Simulation summary

- HCOOH* → CHOH* + O* on Rh(111) at an hfac precoverage of 1.3 nm⁻², 1.57 nm² cell, hfac: hexafluoroacetylacetonate: optB88-vdW//rev-vdW-DF2 (remark: not checked against measurements) reaction energy (each species adsorbed separately) 0.23 eV